Computed values

| compound | space group | theory | nearest-neighbour bond length d(Ce–O) [angstrom] | nearest-neighbour bond length d(Na–O) [angstrom] | nearest-neighbour bond length d(Rb–O) [angstrom] |
|---|---|---|---|---|---|
| CeNaO$_{3}$Rb | P2$_{1}$/m | r²SCAN | 2.13 | 2.31 | 2.74 |